Calculated properties

crystal; space group; system; method; remark; result
NF2 adsorbed on silanol-terminated α-cristobalite SiO2(101), 4.9 single (non-geminal) silanols per nm²; -; molecular adsorption, coverage 0.61 nm⁻²; r2SCAN+rVV10; at best metastable, as a reacted form is lower in r2SCAN+rVV10; "shortest hydrogen bond donated by surface O-H groups, H···F distance 2.17 Å; largest change in d(F–N) from the free to the adsorbed molecule 0.016 Å"
a-InGaZnO4 with an OH site density of 6.9 sites/nm²; -; "reaction O-H* + HfCl4 → O-HfCl3* + HCl at a full inhibitor layer of butanethiol (bound by BuSH + OH* → C4H9S* + H2O; 5.2 per nm²), less one molecule per cell,, 1.16 nm² surface unit cell"; rev-vdW-DF2//r2SCAN+rVV10; "not checked against measurements; from a constrained structure, not a true saddle; one patch of a glass that a learned potential made; the slab has a lower form; the true top may be higher"; "ΔETS (vs. separated reactants) 0.01 eV; energy barrier with respect to the adsorbed state 0.66 eV; shift of the transition-state energy by the inhibitor, inhibited less uninhibited surface, each at its best site 1.45 eV"
amorphous Ga2O3; -; "Ga atom (neighbours O at 1.84, 1.89, 1.93, 2.03 and 2.07 Å; nearest metal Ga at 2.91 Å; 5.22 Å from the defect) at an O vacancy (charge +1; the missing O was bonded to 3 Ga; nearest metals Ga at 1.9 Å, Ga at 2.2 Å, Ga at 2.6 Å, Ga at 2.7 Å and Ga at 2.9 Å)"; DFT-r2SCAN; "not checked against measurements; a learned potential made the glass; this method's Ga and In couplings were 30 to 70% too small in two measured radicals; the isotropic part lacks core polarization; this form is never the stable one in HSE06"; "isotropic hyperfine coupling a_iso of gallium-69 53.7 MHz; principal value of A(⁶⁹Ga) with the smallest magnitude 52.6 MHz; ⁶⁹Ga hyperfine tensor eigenvalue of second-largest magnitude 52.8 MHz; principal value of A(⁶⁹Ga) with the largest magnitude 55.6 MHz"
disilicon dinitride oxide (Si2N2O); Cmc2_1; Si vacancy defect, q = -1, S = 1/2, approximately C1 symmetry; PBEsol on HSE06 geometries; this charge is never the stable one; "total nitrogen spin population 0.85 electrons; total oxygen spin population 0.13 electrons; total silicon spin population 0.02 electrons"
Si(111):Cl (1 Cl per top Si); -; etch step (*Si)3SiCl + HF(g) → (*Si)3SiF + HCl(g) (HF replacing Cl), 1.15 nm² supercell; HSE06-D3(BJ)//r2SCAN+rVV10; "r2SCAN+rVV10 missed its lab check on barriers; a higher saddle may lie on the way"; "reaction barrier measured from the adsorbed initial state 1.61 eV; transition state energy ETS referenced to the free reactants 1.48 eV; Ea,rev (from adsorbed products) 1.72 eV"
bare tetragonal W2N(001), of the β-Mo2N type; -; reaction aniline → C6H6N* + H* (by C-H scission, on the surface's metal atoms), 1.46 nm² surface unit cell; r2SCAN+rVV10; "this method missed its lab check on barriers; the slab has a lower form"; "energy barrier with respect to the adsorbed state 0.58 eV; ΔETS (vs. separated reactants) -2.95 eV"
wurtzite-structure GaN containing 12.5 at.% zinc and 12.5 at.% zirconium relative to total cations; -; stress-free, Ga36Zn6Zr6N48 SQS supercell, one configuration, monodomain; r2SCAN+rVV10; this method missed its lab check; "d33 8.9 pm/V; d31 -3.6 pm/V; d15 -3.6 pm/V; d33,f (clamped film, along c) 5.96 pm/V"
reaction cyclo[C(CH(CH3)2)CHCHC(CH3)(O)CHCH]* → cymene* + O* on Ru(10-11); -; cymene: p-cymene; RPBE//rev-vdW-DF2; not checked against measurements; reaction energy with each species adsorbed separately -1.15 eV
gaseous BCl2(PH3)⁻; -; singlet, anion of: dichloro(phosphine)boron; ωB97X-D3(BJ); -; "zero point energy (ZPE) 0.839 eV; lowest vibrational frequency in the harmonic approximation 147 cm⁻¹; maximum harmonic vibrational wavenumber 2149 cm⁻¹"
cleavage of the Si–F bond in the Si(SiH3)3–F cluster model of halogen-etched silicon by OH⁻ in aqueous solution; -; associative attack at 1 molar etchant, with 6 more water molecules included explicitly; PBE0-D3(BJ)/SMD//B3LYP-D4; "this method missed its lab check; the change with temperature is unreliable; rough, as its top isn't a saddle"; log10 of the Eyring rate constant per bond (s⁻¹) at 80 °C and 1 M etchant 7.5
the gas-phase dissociative electron attachment e⁻ + Nb(O)Me → NbMe + O⁻; -; -; B2GP-PLYP-D3(BJ)//ωB97X-D3(BJ); not checked against measurements; reaction threshold energy from thermochemistry at 0 K 6.43 eV
tantalum (Ta); Im-3m; sheared along [001] on (110), cell otherwise free to relax; DFT-r2SCAN; "not checked against measurements; in r2SCAN an instability sets in before the peak"; engineering shear strain γm corresponding to the stress maximum 31.5 %